Computed values

crystal	symmetry	system	method	remark	result
B2 MnPd	-	biaxial ε∥ = -1%, (110) plane	GGA-PBEsol	not the ground state; without LO-TO splitting	maximum zone-center phonon frequency (no LO-TO splitting) 224 cm-1
GaAl₃BP₅	R3m	biaxial ε∥ = -1%, (0001) plane	PET-OMat-S+D3(BJ) (machine-learned potential)	-	atomic volume 18.2 Å3/atom
LaPtO₄	P-1	constrained to the LaNiO₄ lattice	optB88-vdW	-	calculated bandgap energy 0.00 eV
Sc2SnGeO7	Cm	-	MACE-MPA-0 (machine-learned potential)	-	atomic volume 13.8 Å3/atom
VFeBi	P63/mmc	-	PBEsol+DMFT	-	long-time d-shell moment in the paramagnet (maximum over sites) 1.087 Bohr magnetons; instantaneous d-shell moment (maximum over sites) 2.201 Bohr magnetons; quasiparticle mass enhancement 2.154
Ti₄GaSn	P-6m2	biaxial ε∥ = -1.5%, (11-20) plane	r2SCAN meta-GGA	-	atomic volume 16.8 Å3/atom
LiSnP	P3m1	-	r2SCAN meta-GGA	-	calculated Eg^dir 2.057 eV
ScAgTe₂	P-42₁m	-	DFT-LDA	-	atomic volume 24.4 Å3/atom